Q: What does HSE06 with spin-orbit coupling where it matters, at 300 K give for orthorhombic magnesium silicon nitride (Pna21, #33) (carriers: electrons)?
A: The density-of-states mass of the electrons in HSE06 is 0.36 mₑ.